Si on the N site paired with a Ti dopant on a Si site in beta-silicon nitride (charge +1, on the N site with 3 Si at 1.73 Å, atom: Ti with 4 N at 1.86 to 2.50 Å and 1 Si at 2.43 Å, part of the defect) was studied in r2SCAN ΔSCF (remark: such values missed their lab check, which had only other elements; less sure, as charge may have moved towards the hole), where its Ti 2p core-level shift with respect to Ti_Si in the 0 charge state equals -0.33 eV and its final-state relaxation contribution to the Ti 2p BE shift (reference: Ti on the Si sublattice at charge 0) equals -0.18 eV.
Ti on Si's site next to a vacancy of C in 4H-SiC in P63mc (4H polytype, charge +2, on the C site with 4 Si at 1.88 to 1.90 Å and the Si site with 4 C at 1.88 to 1.89 Å, atom: Ti with 3 C at 1.99 to 2.04 Å, part of the defect) was studied in HSE06 ΔSCF on r2SCAN geometries (remark: such values missed their lab check, which had only other elements), where its Ti 2p core-level shift with respect to Ti_Si in the 0 charge state equals 1.43 eV.